DFT results

## VCo3 in P63/mmc, (0001) surface, 6.0 Å film
PBEsol results
remark: doubtful
surface energy γ: 2.97 J/m^2

## orthorhombic ZrNb2C3 in Immm, #71, (010) facet, 9.0 Å film
HSE06 results
remark: doubtful: it includes the strain energy of another functional's geometry
surface energy γ: 1.52 J/m^2

## monoclinic Tl2Se5 in C2/m, #12, (010) facet, 12.3 Å film
r2SCAN results
surface energy γ: 0.17 J/m^2

## orthorhombic ScNiSi3 in Cmmm, #65, (100) facet, 3.8 Å film
BEEF-vdW results
remark: doubtful: it includes the strain energy of another functional's geometry
surface energy γ: 1.49 J/m^2

## cubic TaCo2In in Fm-3m, #225, (110) facet, 6.4 Å film
PBEsol results
surface energy γ: 2.04 J/m^2

## cubic MgRuIrGe in F-43m, #216, (110) facet, 6.4 Å film
MS1 results
remark: doubtful: it includes the strain energy of another functional's geometry
surface energy γ: 1.89 J/m^2

## tetragonal Fe2NiGa in I4/mmm, #139, (100) facet, 6.9 Å film
HSE06 results
remark: doubtful: it includes the strain energy of another functional's geometry
surface energy γ: 1.78 J/m^2

## V3Ru3Ga2 in R3m, (11-20) surface, 4.2 Å film
PET-OMAD-S (machine-learned potential) results
surface energy γ: 2.21 J/m^2